Simulation summary

| compound | theory | remark | formation energy when neutral (from bcc Nb, F2 gas, bcc W and solid Se) [eV] |
|---|---|---|---|
| neighbouring Nb_W + F_Se defect pair in a free-standing 2H-WSe2 monolayer | r2SCAN+rVV10 | not checked against measurements | -3.11 |